Calculated properties

According to r²SCAN, the (001) Hg₃BeS₄ surface [I-42m, no. 121] has a specific surface energy of 0.29 J/m2.
At the r²SCAN level, the (10-1) surface of Li3AuNb8O22 [P1] shows a specific surface energy of 0.80 J/m2.